Computed values

Q: What does r2SCAN+rVV10 give for the etch step *CuBr + *Br → CuBr2(g) (the Cu is an adatom, and takes Br from the terrace) on Br-covered Cu(111) (4.6 Br atoms per nm² on the terrace) (surface area of 0.88 nm² per cell) (remark: the saddle may be that of another motion)?
A: The copper-bromine distance in the transition-state geometry, for the bond that forms is 3.38 Å, the Cu-Br interatomic distance at the saddle point, shorter of two bonds the reaction breaks is 2.43 Å, the Cu-Br distance at the transition state, a bond that the reaction breaks, longer of two is 2.46 Å and the lower bound for the TS imaginary mode (magnitude) is 29 cm⁻¹.